Crystal; System; Theory; Remark; Isotropic hf interaction constant a of ⁶⁹Ga [MHz]; ⁶⁹Ga anisotropic hyperfine parameter b (A∥ = a + 2b) [MHz]
wurtzite gallium mononitride; P–B defect pair (P_N–B_Ga), charge +1, spin 1/2, about Cs symmetry, nucleus: Ga with 4 N at 1.95 to 2.09 Å, 3.1 Å from the atom with the most spin; HSE06; "this charge is never the stable one; the isotropic part lacks core polarization"; -27.1; 1.81